Simulation summary

Compound, Symmetry, Functional, DOS at the Fermi level [per eV per atom]
PtMgBiO6, P4_2nm, r²SCAN, 0.20